Computed values

[vdW-DF3-opt1] InAu2Sb (space group Pm), -1.5% uniaxial strain along [010]: density of states within about 0.2 eV of the Fermi energy = 0.400 states/eV per atom, average vF = 8.923 10⁵ m/s
[DFT-LDA] 1T-tantalum disulfide, +2.4% biaxial strain in the (0001) plane: density of states within about 0.2 eV of the Fermi energy = 0.550 states/eV per atom, average vF = 4.961 10⁵ m/s, E(ε) − E(0) = 13.02 meV atom⁻¹, ⟨σ∥⟩ (tension positive) = 4.713 GPa
[r2SCAN meta-GGA] RhZn (space group Pm-3m), on the lattice of RhAl: density of states within about 0.2 eV of the Fermi energy = 0.573 states/eV per atom, average vF = 6.121 10⁵ m/s, polarization-averaged intraband plasma energy = 7.335 eV, directionally averaged resistivity–mean free path product = 7.311 10⁻¹⁶ Ω m²
[DFT (PBEsol)] In3Ga2P3Bi2 (space group R3m): density of states within about 0.2 eV of the Fermi energy = 0.213 states/eV per atom
[optB86b-vdW+SOC] Fe3Cu4Ga (space group P4/mmm): density of states within about 0.2 eV of the Fermi energy = 0.690 states/eV per atom, maximum local spin moment = 2.691 Bohr magnetons, maximum absolute site-resolved orbital moment m_orb = 0.059 Bohr magnetons
[DFT (PBEsol)] TiZrW2Si2 (space group I4mm): density of states within about 0.2 eV of the Fermi energy = 0.519 states/eV per atom, C11 = 199.8 GPa, C12 = 214.3 GPa, C13 = 126.4 GPa, C33 = 351.4 GPa, C44 = 69.78 GPa
[DFT (PBEsol)] TiPtCuAl (space group F-43m): density of states within about 0.2 eV of the Fermi energy = 0.403 states/eV per atom, average vF = 2.636 10⁵ m/s, G_Hill = 44.20 GPa, modulus of elasticity (Hill average) = 122.5 GPa, C11 = 194.9 GPa, C12 = 171.9 GPa
[revTPSS] TaRu2In (space group Fm-3m): density of states within about 0.2 eV of the Fermi energy = 0.141 states/eV per atom
[DFT (PBEsol)] MnPtNi4 (space group Cmmm), +1.5% uniaxial strain along [100], other dimensions held: density of states within about 0.2 eV of the Fermi energy = 1.052 states/eV per atom, spin polarisation of the electronic states near the Fermi level = -35.01 %, maximum local spin moment = 3.320 Bohr magnetons, E(ε) − E(0) = 2.443 meV atom⁻¹, σ_uniaxial (tensile > 0) = 4.444 GPa
[PBEsol+D3(BJ)] ordered In0.5Ga0.5Bi (space group Pmm2): density of states within about 0.2 eV of the Fermi energy = 0.470 states/eV per atom
[DFT (PBEsol)] SrCd5 (space group P6/mmm): density of states within about 0.2 eV of the Fermi energy = 0.407 states/eV per atom
[mBEEF] LaYBi2 (space group R-3m), +0.5% biaxial strain in the (10-10) plane: density of states within about 0.2 eV of the Fermi energy = 0.123 states/eV per atom
[r²SCAN+SOC] In2B3P2Sb3 (space group Imm2), on the lattice of In2B3As2Sb3: density of states within about 0.2 eV of the Fermi energy = 0.173 states/eV per atom
[HSE06 hybrid DFT] Ti4Zn3 (space group P6/mmm): density of states within about 0.2 eV of the Fermi energy = 0.914 states/eV per atom
[rev-vdW-DF2] YZrZn2 (space group Fm-3m): density of states within about 0.2 eV of the Fermi energy = 1.098 states/eV per atom, average vF = 2.355 10⁵ m/s
[DFT (PBEsol)] Ta2MoNi (space group P4/mmm): density of states within about 0.2 eV of the Fermi energy = 0.907 states/eV per atom, average vF = 3.353 10⁵ m/s, G_Hill = 73.66 GPa, modulus of elasticity (Hill average) = 199.8 GPa, C11 = 370.1 GPa, C12 = 185.5 GPa
[r²SCAN+SOC] Mg2HfPt3 (space group P4/mmm): density of states within about 0.2 eV of the Fermi energy = 0.335 states/eV per atom
[r2SCAN meta-GGA] Rh2CuSi (space group Fm-3m): density of states within about 0.2 eV of the Fermi energy = 0.356 states/eV per atom, average vF = 5.637 10⁵ m/s
[optB86b-vdW] In2BiSe (space group R-3m): density of states within about 0.2 eV of the Fermi energy = 0.444 states/eV per atom, average vF = 8.326 10⁵ m/s
[r²SCAN-L] HfN (hafnium nitride) (space group P63/mmc), on the lattice of NbN: density of states within about 0.2 eV of the Fermi energy = 0.316 states/eV per atom, average vF = 5.293 10⁵ m/s
[DFT (PBEsol)] LaIrSb2 (space group P4/nmm): density of states within about 0.2 eV of the Fermi energy = 0.570 states/eV per atom
[LAK] Nb6VPt (space group Pm-3): density of states within about 0.2 eV of the Fermi energy = 1.178 states/eV per atom
[WC] AlAgZn (space group P-6m2), on the lattice of MgAgZn: density of states within about 0.2 eV of the Fermi energy = 0.357 states/eV per atom, average vF = 8.873 10⁵ m/s
[HSE06 hybrid DFT] beta-lithium aluminide (remark: doubtful: the k-mesh, or the interpolation on it, may be too coarse): density of states within about 0.2 eV of the Fermi energy = 0.123 states/eV per atom